Simulation summary

Task: estimate the r2SCAN on HSE06 geometries result for an In_P center in InP (charge 0, spin 1, about C3v symmetry, nucleus: P with 4 In at 2.56 to 2.57 Å, 4.19 Å from the atom with the most spin, mean of 6 alike).
Answer: Voronoi atomic spin population ρ 0.073 electrons

Q: What does HSE06 + one-dimensional multiphonon theory give for Mg on Hf's site next to Ti on Hf's site in monoclinic HfO2 (P21/c) (net spin 1 μB at charge -1 and 0 μB at charge -2) (remark: one charge is never the lowest (negative U); the host also self-traps holes; from an extrapolated curve; near or past the s-wave limit, so it only shows fast capture; such values missed their lab check badly, and real capture can be far faster)?
A: The hole trapping cross-section at 300 K, direct multiphonon mechanism, trap charge -2 before capture is 3.1e-12 cm², the hole trapping cross-section at 150 K, direct multiphonon mechanism, trap charge -2 before capture is 7.1e-12 cm², the hole trapping cross-section at 450 K, direct multiphonon mechanism, trap charge -2 before capture is 1.8e-12 cm², the hole capture coefficient Cp at 300 K by direct multiphonon capture, initial charge state -2 is 2e-05 cm³/s and the thermal activation energy of σp near 300 K, hole capture by the defect in charge state -2 is -0.03 eV.

Task: estimate the r2SCAN on HSE06 geometries result for a Mo_Si center in 3C-SiC (3C polytype, charge +1, spin 1/2, about D2d symmetry, nucleus: Si with 4 C at 1.87 to 1.90 Å, 3.13 Å from the atom with the most spin, mean of 8 alike).
Answer: Voronoi atomic spin population ρ 0.016 electrons

Q: What does r2SCAN on r2SCAN+rVV10 geometries give for a surface Zr atom (bonded to 6 O, and to S of the adsorbate; 1.6 Å below the adsorbate-free surface's top heavy atom) beside intact adsorbed H2S on hydroxylated monoclinic ZrO2(-111) surface (4.5 bridging OH/nm²) (adsorption density 0.75 nm⁻²) (remark: at best metastable, as a reacted form is lower)?
A: The net Bader charge of the zirconium atom in the ground state is 2.62 e and the final-state partial charge on Zr from Bader analysis, including the charge of the core hole is 2.66 e.